Calculated properties

Within r2SCAN+rVV10, C32H40N2S2 (P-1) is found to have an E_above_hull of 115 meV/atom, an E_coh per atom of 4.76 eV per atom and a volumetric mass density of 1.30 g/cc.